r2SCAN with HSE06 band edges gives substitutional Co on the Al site (CoAl) in GaAl₃P₄ (P4̄3m, #215) (atomically ordered alloy) (remark: this method missed its lab check on levels) a zero-phonon energy for electron capture at a centre of charge 0 of 1.59 eV, a lattice relaxation energy for electron capture by the 0 charge state of 0.28 eV, a mean phonon energy ħω for electron capture at q = 0 of 37 meV, a lower-bound estimate of the Huang–Rhys parameter S for electron trapping in charge state 0 of 7.7, a classical barrier height E_b for radiationless electron capture at defect charge 0 of 1.49 eV and a photoluminescence linewidth at 300 K for recombination of a conduction-band electron with the defect in charge state 0 of 0.31 eV.